{"formula": "Cu2CdGeS4", "sg": "I-42m", "xc": "DFT-PBEsol", "electron band mass [m0]": 0.08}
{"formula": "ordered ZnSe0.5Te0.125S0.375", "sg": "#160", "xc": "DFT (r2SCAN)", "electron band mass [m0]": 0.16}